First-principles data

When Cu substituting for Mo at the coincidence interface of tetragonal MoSi₂(110) with N-terminated wurtzite AlN(0001̄) (one solute atom per 0.71 nm², with AlN strained -2.8% and -3.1% to fit a 4:9 surface-cell match at 0.1° rotation) is calculated with PBEsol (remark: the same calculation in r2SCAN missed its lab check; an idealized interface, with no sites tried inside the AlN; may depend strongly on the coverage; the conductor would break within itself first; the fracture surfaces are metastable; includes a transfer of charge that parted faces wouldn't have), the ΔW_sep per solute atom (Rice-Wang), solute on the AlN fracture surface, negative for embrittlement is -2.14 eV.
When the band of the Si-O stretch of OH bonded to Mg and Si (one mode per cell) at the reacting site after the step Mg-O-H* + Hf(NMe2)4 → Mg-O-Hf(NMe2)3* + HNMe2 (earlier: MgCp2 binds at O-H and loses Cp as CpH, then H2O replaces the grafted group's Cp with OH, releasing CpH) on α-cristobalite SiO2(101) with 4.9 single silanols per nm² (1.6 nm² cell) is calculated with r2SCAN+rVV10 (remark: not checked against measurements; the product may have lower forms), the IR intensity per cell from the dynamic dipole normal to the surface is 64 km/mol.
We ran rev-vdW-DF2 on the reaction CHCHCCHCCH* → CHCCHCCH* + CH* on Ir(100) (remark: this method missed its lab check) and found that its forward barrier Ea,fwd, referenced to the adsorbed reactant is 1.10 eV.
When a Zn atom (bonded to 4 O; 2.77 Å from the defect) at an O vacancy (charge +2; the missing O was bonded to 1 Ga and 3 Zn; nearest metals Ga at 2.1 Å, Zn at 2.7 Å, Zn at 2.8 Å, Zn at 2.9 Å and Ga at 3.2 Å) in non-crystalline Ga-Zn oxide of metal composition Ga:Zn = 1:1 is calculated with r2SCAN (remark: not checked against measurements; a learned potential made the glass; includes a lasting rearrangement of the glass; without the cell's charged background, about 0.2 eV higher per unit of positive charge; with the core hole its sign may differ), the initial-state Zn 1s core-level shift (CLS) from the mean Zn binding energy in the defect-free film is 0.21 eV and the ΔEB(Zn 1s, initial state) with respect to the same site in the defect-free cell is -0.06 eV.
We ran r2SCAN ΔSCF on r2SCAN+rVV10 geometries on a C atom (in C2H7NSi; bonded to 3 H and N; one of 2 alike) of the adsorbed product of the step O-H* + O-SiH(NMe2)2* → (O)2SiH(NMe2)* + HNMe2 (earlier: SiH(NMe2)3 binds at O-H and loses NMe2 as HNMe2) on amorphous InGaZnO4 with 6.9 OH per nm² (coverage 0.86 per nm²) (remark: not checked against measurements; one small patch, and a learned potential made the glass; the surface is metastable, as it has a lower form; the product may have lower forms) and found that its shift in carbon 1s binding energy from that of carbon bonded to 3 H and N in tris(dimethylamino)silane vapour is -0.67 eV, its initial-state C 1s binding-energy shift vs. C bound to 3 H and N in gas-phase tris(dimethylamino)silane (TDMAS) is 0.22 eV and its final-state (screening) part of the C 1s shift relative to C bonded to 3 H and N in gaseous SiH(NMe2)3 is -0.89 eV.
We ran HSE06 (relaxed in HSE06) on oxygen vacancy in 2:1:1 amorphous In-Ga-Zn oxide (In:Ga:Zn cation ratio) (remark: a learned potential made the glass; not checked against measurements) and found that its standard deviation among samples of the long-range migration barrier measured from the deepest site, charge +2 is 0.18 eV.
We ran r2SCAN on RuAl(110)/SiO₂(0001) coincidence interface (α-quartz, O-terminated), S on Al site (one solute atom per 1.26 nm², with SiO₂ strained 1.1% and -1% to fit a 10:6 surface-cell match at 0° rotation) (remark: not checked against measurements; an idealized interface, with no sites tried inside the SiO2; the partner has distorted; may not be fully relaxed; the host has moments that may be an artifact; the interface was relaxed in a higher electronic state; the conductor would break within itself first; the fracture surfaces are metastable; the bare oxygen-rich face may have a lower form) and found that its E_seg^FS, substitutional solute from bulk RuAl to the RuAl fracture surface (negative = bound) is -2.46 eV.
When an additional aluminum atom in the amorphous Hf₂Si₂O₅N₂ matrix (defect charge +1, EF at mid-gap, mean over cells (lowest-energy site in each)) is calculated with PBEsol on r2SCAN geometries (remark: not checked against measurements; a learned potential made the glass; charge or spin leaves the guest in some cells), the dissolution energy relative to bulk Al is -1.08 eV and the solution energy referenced to the isolated Al atom is -4.89 eV.
We ran HSE06-D3(BJ)//r2SCAN+rVV10 on the reaction GaMe3 → GaMe2* + Me* (dissociative adsorption) on bare monoclinic ZrO₂(1̄11) (lateral cell size 1.33 nm²) (remark: r2SCAN+rVV10 missed its lab check on barriers; the saddle may be that of another motion) and found that its forward barrier from the adsorbed state is 0.52 eV, its ETS relative to the separated reactants is -1.20 eV, its backward energy barrier is 0.12 eV and its maximum cumulative rise in energy from any state to a later one on the reaction profile, net of any dips is 0.52 eV.
When adsorbed atomic H on the (111) surface of Al [Fm-3m] (unreconstructed, with the B step (close-packed, with a triangular microfacet), on the vicinal (332) surface with terraces 13.1 Å wide, one H per 8.5 Å of step, with H at the step, bonded to 1 Al of the step's edge) is calculated with PBEsol, the height relative to the unrelaxed step edge is 1.39 angstrom, the lateral offset from the unrelaxed step edge toward the lower terrace is 0.77 angstrom and the d_min(H-Al) is 1.61 angstrom.
We ran HSE06 on indium at the germanium position in ordered GeSe₀.₂₅S₀.₇₅ [P1̄, No. 2] (ordered-alloy cell, site 2i, S coordination number 3, mean interatomic distance to these S atoms 2.44 Å) (remark: a charge may not be stable; not checked against measurements) and found that its full width at half maximum of the emission band at 300 K for electron capture at charge 0 is 0.30 eV.
When antipolar orthorhombic (Pbca) ZrO2 with La on 12.5% of the cation sites and Mo on 6.25% of the cation sites (stress-free, one quasi-random Zr26La4Mo2O64 cell) is calculated with r2SCAN+rVV10, the average Bader charge of La is 2.16 e, the average Bader charge of Zr is 2.68 e, the average Bader charge of Mo is 2.83 e and the average Bader charge of O is -1.31 e.
We ran r2SCAN+rVV10 on the reaction B(C2H5)3(g) + NH2* → NH(B(C2H5)2)* + C2H6(g) (exchange with a surface group; the two bonds swap partners) at a surface Al atom on otherwise H-covered AlN(0001) (H on three top atoms in four, a neighbouring Al bears H, 1.00 nm² cell) (remark: the surface rearranged as it relaxed) and found that its saddle-point distance R(B···N) of the bond formed in the reaction is 1.60 angstrom, its saddle-point distance R(C···H) of the bond formed in the reaction is 1.38 angstrom, its TS bond length of the scissile B-C bond is 1.86 angstrom, its TS bond length of the scissile N-H bond is 1.35 angstrom and its lower bound for the imaginary frequency ν‡ at the saddle point is 1353 cm⁻¹.
When gaseous SeH(OiPr) (name: hydrido(isopropoxo)selenium) is calculated with binary-encounter-Bethe (BEB) theory on Hartree-Fock orbitals with an ωB97M-V threshold (remark: this method missed its lab check), the σ_max (total electron-impact ionization) is 13.5 Å².
When nitrogen at the oxygen position in α-quartz GeO₂ [P3₁21, No. 152] (overall spin moment 2 μB when the defect charge is +1, 1 μB when it is 0) is calculated with HISS (remark: the same atoms are lower as another defect), the configuration coordinate displacement ΔQ for the +1/0 transition is 4.09 amu^½ Å and the max. atomic displacement, +1/0 is 0.39 angstrom.
When the reaction Hf* + 4 Cl* + 3 Hacnac(g) → Hf vacancy + HfCl(acnac)3(g) + 3 HCl(g) (acnac = 4-iminopent-2-en-2-olate) at a top Hf atom (originally bonded to 4 O and 3 Cl) on chlorinated monoclinic HfO2(-111), with 9.2 Cl per nm² (1.31 nm² cell) is calculated with ωB97M-V//r2SCAN+rVV10 (remark: r2SCAN+rVV10 missed its lab check on which materials etch; includes the strain of a crowded layer; may include a rearrangement of the surface), the energy change of the overall reaction per etched atom is 1.12 eV.
When an O vacancy plus F close to the interface between amorphous HfO₂ and a WS₂ monolayer (at a depth of 1.1 Å in amorphous HfO₂ from interface 1) is calculated with HSE06+D3(BJ) (remark: one site in one model; shallow levels aren't counted), the energetically favored charge state across the whole bandgap of monolayer (ML) WS₂ is 1 e.
When an O atom (bonded to 1 Si at 1.63 Å and 2 Zr at 2.17 to 2.33 Å; 4.8 Å from the defect's centre; 0.1 Å into the amorphous ZrO2 from the interface) at an O vacancy (charge +2; 2.8 Å into the amorphous ZrO2 from the interface) in a stack of amorphous ZrO₂ on an amorphous SiO₂ substrate is calculated with HSE06 (remark: one small model of the interface; includes a wider rearrangement of the stack; atoms move off their sites), the IAO partial charge on O in the ground state is -0.91 e.
We ran RPBE//r2SCAN+rVV10 on the etch step (*Ge)GeI3 → *GeI + GeI2(g) (GeI2 leaving; once the site has reacted with 2 HI) on (100) germanium with a 2×1 dimer reconstruction and every dimer atom singly H-terminated (1.28 nm² slab model) (remark: not checked against measurements; may include the relief of strain in an etched pit) and found that its E(adsorbed products) − E(reactants), before desorption is -0.08 eV.
We ran r2SCAN on HSE06 geometries on Ge on Al's site next to Mg on Al's site in alpha-Al2O3 [R-3c] (charge +1, spin 1/2, about C1 symmetry, nucleus: O with 3 Al at 1.85 to 2.22 Å and 1 Mg at 2.01 Å, with the most spin) (remark: HSE06, which gave the structure, may spread the hole too far) and found that its ¹⁷O quadrupole coupling constant is -9.62 MHz and its spin-up minus spin-down electron count in the atom's Voronoi cell is 0.538 electrons.
When one O atom on free-standing monolayer h-BN with a four-atom hole (one N and its three neighbours) whose 6 rim atoms are replaced by O (at the transition state for passing through) is calculated with HSE06-D3(BJ) on r2SCAN+rVV10 geometries (remark: the top is that of leaving the landing site, not of the opening itself; changing places with one of the sheet's atoms may be far easier), the total spin moment Ms is 2 Bohr magnetons and the computed E_gap(Γ) for a sheet supercell of 68 atoms is 3.75 eV.
When the reaction Ta(CH3O)2(NH2)* → Ta(CH3O)2(NH)* + H* on N-terminated ε-TaN(10-11) is calculated with RPBE//rev-vdW-DF2 (remark: the barrier may be too low, as DFT didn't follow the whole path), the forward barrier Ea,fwd, referenced to the adsorbed reactant is 0.70 eV.
We ran r2SCAN on manganese at the silicon position in zircon-type HfSiO₄ and found that its Mn local moment for q = +1 (PAW sphere) is 1.67 Bohr magnetons, its Mn local moment for q = 0 (PAW sphere) is 2.65 Bohr magnetons, its Mn local moment for q = -1 (PAW sphere) is 3.49 Bohr magnetons and its Mn local moment for q = -2 (PAW sphere) is 4.28 Bohr magnetons.
When B-O cleavage by aqueous H₂F₃⁻ etchant in a B(OH)F-OSi(OH)₃ cluster model of BSG (borosilicate glass) (extra explicit waters: 3, etchant: 1 M, mechanism: associative) is calculated with ωB97M-V/SMD//B3LYP-D4 (remark: this method missed its lab check; rough, as its top isn't a saddle), the Gibbs free energy barrier at 25 °C (largest rise from the reactants or any preceding minimum, including off-path minima) is 39.5 kJ/mol and the common logarithm of the transition-state theory (TST) rate per bond per second in 1 molar etchant at 25 °C is 5.9.
We ran r2SCAN on r2SCAN+rVV10 geometries on the reaction As-Se + NH3 → As-NH2 + H-Se of one molecule with one As-Se bond in glassy As₂Se₃ (scission of a representative 2.41 Å bond, with 3 Se around the attacked arsenic and 2 As subtending 94° at the leaving selenium) (remark: not checked against measurements; a learned potential made the glass; other bonds change too) and found that its pre-reactive complex energy relative to the separated reactants (free molecule and empty glass) is -0.18 eV.
When the complex formed by silicon at the gallium position and lithium at the gallium position in beta-Ga₂O₃ [C2/m, No. 12] (charge +1, spin 1, on the Ga site with 4 O at a mean 1.84 Å and the Ga site with 4 O at a mean 1.84 Å, about C1 symmetry, nucleus: Ga with 6 O at 1.93 to 2.07 Å, 2.03 Å from the atom with the most spin) is calculated with PBEsol on HSE06 geometries (remark: the isotropic part lacks core polarization), the isotropic hyperfine parameter a(⁶⁹Ga) is -35.7 MHz and the Ga-69 dipolar hyperfine constant A_dip (A∥ = A_iso + 2A_dip) is -0.47 MHz.
We ran r2SCAN+rVV10 on a chromium interstitial in BiSbTe₃ [P2/m, No. 10] (ordered phase of the alloy) and found that its Bader charge of the Cr atom in charge state +2 is 0.94 e and its Bader charge of the Cr atom in charge state +1 is 0.83 e.
We ran r2SCAN ΔSCF on an In atom (with a share of the trapped electrons; neighbours O at 2.08, 2.11, 2.26 and 2.34 Å; nearest metal Ga at 2.62 Å; 5.64 Å from the defect) at interstitial H (charge -1; as a hydroxyl; nearest metals Zn at 2.4 Å, Ga at 2.4 Å, Ga at 2.4 Å, Ga at 2.5 Å and Ga at 2.7 Å) in amorphous 1:4:1 indium-gallium-zinc oxide (remark: not checked against measurements; a learned potential made the glass; metals trap two of the electrons, and in HSE06 such forms are almost never as stable as charge +1; includes a lasting rearrangement of the glass; without the cell's charged background, about 0.2 eV higher per unit of positive charge) and found that its In 3d binding energy relative to the average for indium in the defect-free film is -0.58 eV.
When the reaction O(surface) + 2 HBr(g) → 2 Br(surface) + H2O(g) on SnO₂(110) (rutile, initially clean) following 1:2 O-to-Br exchange of 0.8 O/nm² (A = 1.29 nm² per surface cell) is calculated with r2SCAN+rVV10 (remark: not checked against measurements; sensitive to the slab's thickness), the integral reaction energy at this coverage, averaged from zero coverage is -2.54 eV.
We ran r2SCAN+rVV10 on a gain peak (mostly the antisymmetric N-H stretch of weakly hydrogen-bonded NH2 bonded to Si) in the infrared difference spectrum (after less before, reacting groups only, field normal to the surface, 20 cm-1 line width) of the step N-H* + Ru(EtCp)(dmpd) → N-Ru(EtCp)* + Hdmpd (dmpd = 2,4-dimethylpentadienyl) on β-Si₃N₄(0001) surface terminated with 6.0 NH₂ and 6.0 NH per nm² (A_cell = 1.5 nm²) (remark: such values missed their lab check in r2SCAN+rVV10; the product may have lower forms) and found that its harm. freq. is 3586 cm⁻¹.
We ran r2SCAN+rVV10 on 1L NbOClBr (NbOI₂ prototype) with alternating Cl and Br bridges and Cl-bridged metal dimers (fixed-cell uniform switching path, s the path length in the coordinates of every atom) (remark: not checked against measurements) and found that its ΔE(s = 0.04 Å) is 2.2 meV per 8-atom cell, its ΔE(s = 0.09 Å) is 11.7 meV per 8-atom cell, its ΔE(s = 0.14 Å) is 18.3 meV per 8-atom cell, its ΔE(s = 0.2 Å) is 11.4 meV per 8-atom cell and its ΔE(s = 0.25 Å) is 8.5 meV per 8-atom cell.
When gold at the vanadium position in V₂N [P3̄1m, No. 162] is calculated with r2SCAN (remark: not checked against measurements), the solution energy of Au relative to bulk Au and bulk V is 4.50 eV.